* WCrRh6 (P4/mmm, #123): r²SCAN interband part of Im ε(ω) at a photon energy of 0.5 eV 100, interband part of Im ε(ω) at a photon energy of 0.75 eV 62, interband part of Im ε(ω) at a photon energy of 1 eV 53, interband part of Im ε(ω) at a photon energy of 1.25 eV 48, interband part of Im ε(ω) at a photon energy of 1.5 eV 50, interband part of Im ε(ω) at a photon energy of 2 eV 46